Simulation summary

epsilon-iron monosilicide (P2$_1$3, no. 198), at 16 GPa / PBE / lowest optical phonon at the zone centre (negative if imaginary) 223.5 cm⁻¹
t-zirconia, -2% biaxial strain in the (001) plane / PBE / lowest optical phonon at the zone centre (negative if imaginary) 111.0 cm⁻¹ / mean electronic relative permittivity 5.458 / long-wavelength refractive index (mean over directions) 2.336 / birefringence (extraordinary less ordinary index) -0.110 [measured: ZrO2 (tetragonal, P42/nmc): refractive index 2.05 (film, visible region, approximate); unstrained ZrO2 (baddeleyite, P21/c): size of the birefringence 0.07 (greatest minus least index); unstrained ZrO2 (tetragonal, P42/nmc): electronic permittivity 4.9 (orientation average)]
Bi$_3$AsSeTe$_5$ (Cm, no. 8) / PET-OMAD-S (machine-learned potential) / lowest optical phonon at the zone centre (negative if imaginary) 38.22 cm⁻¹
CoRu$_2$O$_4$ (Fd$\bar{3}$m, no. 227) / PET-OMat-S (machine-learned potential) / lowest optical phonon at the zone centre (negative if imaginary) -137.9 cm⁻¹
TlInZr$_2$O$_6$ (Amm2, no. 38) / SevenNet-0 (machine-learned potential) / lowest optical phonon at the zone centre (negative if imaginary) -25.83 cm⁻¹
hafnium germanate (Cmmm, no. 65) / PET-OMAD-S (machine-learned potential) / lowest optical phonon at the zone centre (negative if imaginary) 115.8 cm⁻¹
hexagonal-diamond germanium (P6$_3$/mmc, no. 194) / PBE / lowest optical phonon at the zone centre (negative if imaginary) 50.27 cm⁻¹
BaMg$_2$P$_2$ (P$\bar{3}$m1, no. 164), on the lattice of BaCd2P2 / PBEsol / lowest optical phonon at the zone centre (negative if imaginary) 107.0 cm⁻¹
rubidium fluoride (P6$_3$/mmc, no. 194) / LDA / lowest optical phonon at the zone centre (negative if imaginary) 58.60 cm⁻¹
Mg$_2$AsI (R3m, no. 160), -1.5% uniaxial strain along [11-20] / PBEsol / lowest optical phonon at the zone centre (negative if imaginary) 37.60 cm⁻¹
V$_4$TaC$_5$ (I4/mmm, no. 139) / MACE-MPA-0 (machine-learned potential) / lowest optical phonon at the zone centre (negative if imaginary) 106.2 cm⁻¹
GeSiO$_4$ (Cmmm, no. 65), +2.25% shear strain between [001] and [100] / r2SCAN / lowest optical phonon at the zone centre (negative if imaginary) 194.4 cm⁻¹